compound; space group; method; net magnetic moment μ [μB per atom]
RuLaBa2O6; R-3, rhombohedral; HSE06@PBE; 0.3